DFT results

* CGeSi₁₄ in #111: SCAN (remark: doubtful: it includes the strain energy of another functional's geometry) formation energy from the elements 0.1 eV/atom
* Sr₂HfSnO₆ in #87: GGA-PBEsol formation energy from the elements -2.9 eV/atom
* CuAlAs₂P₂ in #5: MACE-MPA-0 (machine-learned potential) formation energy from the elements 0.0 eV/atom
* Ba₂BiTaO₆ in #148: r²SCAN (remark: doubtful: it includes the strain energy of another functional's geometry) formation energy from the elements -2.8 eV/atom
* Ta3SbO10 in Pmm2: GGA-PBEsol formation energy from the elements -2.5 eV/atom
* ScCdInO4 in R3m: GGA-PBE formation energy from the elements -2.0 eV/atom
* MoMn₃O₈ in #10: GGA-PBE formation energy from the elements -1.8 eV/atom
* Mn₂Co₂N in #65: r²SCAN (remark: doubtful: it includes the strain energy of another functional's geometry) formation energy from the elements -0.2 eV/atom
* SiSSe in #156: r2SCAN+D3(BJ) formation energy from the elements -0.5 eV/atom
* AgCu₇O₄ in #166: PBE+D3(BJ) (remark: doubtful: it includes the strain energy of another functional's geometry) formation energy from the elements -0.2 eV/atom
* GaAl₅P₃As₃ in #156: r2SCAN+rVV10 (remark: doubtful: it includes the strain energy of another functional's geometry) formation energy from the elements -0.6 eV/atom
* Ca₂CuGe in #38: PET-OMat-S (machine-learned potential) formation energy from the elements -0.4 eV/atom
* In₂Ga₂Se₃Te in #156: r2SCAN+D4 (remark: doubtful: it includes the strain energy of another functional's geometry) formation energy from the elements -0.6 eV/atom
* Sr₂VGaO₅ in #46: PBE+U formation energy from the elements -2.8 eV/atom
* Cr7MoN8 in Cm: GGA-PBE (remark: doubtful) formation energy from the elements -0.5 eV/atom
* TiRe₃S₄Te₄ in #160: PET-MAD-S 1.6 (machine-learned potential) formation energy from the elements -0.6 eV/atom